According to r2SCAN, CaTaWC [P4/nmm] has a net moment of 0.00 μB per atom.

At the r2SCAN+U level, NiAl₂O₃(O₂) [P2₁/c] shows a density of 4.53 g/cm³ and an energy above competing phases of 49 meV/atom.

According to r2SCAN, MoAl₄C₃ [R3̄m] has an energy of formation of -0.16 eV per atom.

According to r2SCAN, Nb2MoO6 [Pna21] has a volume of 11.7 Å³ per atom.